At the r2SCAN meta-GGA level, Ag4Pd3 (Immm) shows an ε_2^inter(3 eV) of 9.9 and an ε_2^inter(5 eV) of 4.4.
At the r2SCAN meta-GGA level, GaMg14Sb (P-6m2) shows an ε_2^inter(3 eV) of 5.2 and an ε_2^inter(5 eV) of 1.0.
According to r2SCAN meta-GGA, Cu4NiPd (P4/mmm) has an ε_2^inter(0.5 eV) of 40, an ε_2^inter(0.75 eV) of 39, an ε_2^inter(1 eV) of 33, an ε_2^inter(1.25 eV) of 30, an ε_2^inter(1.5 eV) of 26 and an ε_2^inter(2 eV) of 18.
At the r2SCAN meta-GGA level, Ge7La3 (Cmmm) shows an ε_2^inter(0.5 eV) of 102, an ε_2^inter(0.75 eV) of 63, an ε_2^inter(1 eV) of 53, an ε_2^inter(1.25 eV) of 36, an ε_2^inter(1.5 eV) of 24 and an ε_2^inter(2 eV) of 17.
According to r2SCAN meta-GGA, Ti4NbN (C2/c) has an ε_2^inter(0.5 eV) of 87, an ε_2^inter(0.75 eV) of 67, an ε_2^inter(1 eV) of 43, an ε_2^inter(1.25 eV) of 33, an ε_2^inter(1.5 eV) of 26 and an ε_2^inter(2 eV) of 21.
At the r2SCAN meta-GGA level, MgAu8Ge2 (C2/m) shows an ε_2^inter(0.5 eV) of 123, an ε_2^inter(0.75 eV) of 88, an ε_2^inter(1 eV) of 66, an ε_2^inter(1.25 eV) of 46, an ε_2^inter(1.5 eV) of 33 and an ε_2^inter(2 eV) of 18.
At the r2SCAN meta-GGA level, Cu3Pd4Pt (Pmma) shows an ε_2^inter(0.5 eV) of 135, an ε_2^inter(0.75 eV) of 84, an ε_2^inter(1 eV) of 56, an ε_2^inter(1.25 eV) of 39, an ε_2^inter(1.5 eV) of 29 and an ε_2^inter(2 eV) of 19.
According to r2SCAN meta-GGA, Al9S16Zn3 (R3m) has an ε_2^inter(3 eV) of 0.30 and an ε_2^inter(5 eV) of 3.3.
At the r2SCAN meta-GGA level, Au5InZn (Cmcm) shows an ε_2^inter(3 eV) of 7.0 and an ε_2^inter(5 eV) of 4.6.
At the r2SCAN meta-GGA level, Cu7LaNi5 (Imm2) shows an ε_2^inter(3 eV) of 14 and an ε_2^inter(5 eV) of 6.6.
According to r2SCAN meta-GGA, Pd6GeSi2 (P-62m) has an ε_2^inter(0.5 eV) of 12, an ε_2^inter(0.75 eV) of 21, an ε_2^inter(1 eV) of 16, an ε_2^inter(1.25 eV) of 20, an ε_2^inter(1.5 eV) of 21 and an ε_2^inter(2 eV) of 21.
At the r2SCAN meta-GGA level, IrMg5Pt4 (P4/mmm) shows an ε_2^inter(3 eV) of 8.2 and an ε_2^inter(5 eV) of 5.1.